SnHg2STe2 (Imm2) | r²SCAN | electronic density of states near the Fermi level (within about 0.2 eV) 0.287 states/eV per atom